Task: estimate the PBEsol result for ordered AlAs0.8Sb0.2 [I-4] (uniaxially strained by +0.75% along [001]) (remark: doubtful).
Answer: mean electron mass 0.31 electron masses

Task: estimate the SG4 result for Sn3HfO8 [C222] (with the lattice vectors of Sn3GeO8).
Answer: mean electron mass 0.34 electron masses

Task: estimate the HSE06 result for ordered In0.6Al0.4P0.2Sb0.8 [C2] (biaxially strained by -3% in the (001) plane) (remark: doubtful: two programs disagree under PBEsol).
Answer: mean electron mass 0.16 electron masses

Q: What does rev-vdW-DF2 give for ordered BiSe1.75S0.25 [Cm] (uniaxially strained by -0.8% along [010])?
A: The mean electron mass is 0.22 electron masses.